Calculated properties

With r²SCAN with a full core hole, we obtain for an O atom (neighbours Zn at 1.87 Å (which has 4 O), Zn at 1.89 Å (4 O), Zn at 1.89 Å (4 O)) in amorphous ternary oxide containing indium and zinc in a mole ratio of 1 to 5 (defect-free melt-quenched model 1, after rearrangement to a lower-energy configuration, 1 eV broadening, energies calibrated against the measured peak of ZnO) (remark: such values missed their lab check; a learned potential made the glass) an O K-edge XANES onset energy at σ = 0.25 Mb of 531.61 eV, a center of mass of the O K-edge XAS spectrum between 528 and 548 eV of 538.84 eV, a 1st peak energy in O K-XANES (of 4 peaks) of 535.1 eV, a hν at the 2nd of 4 O K-edge absorption maxima of 538.0 eV, an O K-edge XAS peak energy E_peak (3rd of 4) of 542.2 eV and a position of the 4th of 4 absorption peaks at the O K edge of 545.6 eV. Calculations on splitting of RuCl2(CO)3* into RuCl2(CO)2* and CO* on the (0001) face of ruthenium with preadsorbed boron at 23.6 × 10¹⁴ cm⁻² (supercell area of 1.02 nm²) with harmonic transition-state theory on optB88-vdW//rev-vdW-DF2 (remark: the same calculation in rev-vdW-DF2 missed its lab check on clean surfaces' barriers; the surface itself rearranges; the layer has a lower arrangement that the search missed; the barrier may be too high, as the path starts above the reactants' lowest state; the saddle has no imaginary mode on a rigid slab; the search may have missed a lower arrangement of the layer; a lower path, on which other bonds change too, may exist; may be too fast, as any rise to the separated fragments isn't counted) yield a 200 °C forward rate constant, log10(k/s⁻¹) of 7.3, a 300 °C forward rate constant, log10(k/s⁻¹) of 8.2 and a 400 °C forward rate constant, log10(k/s⁻¹) of 8.8.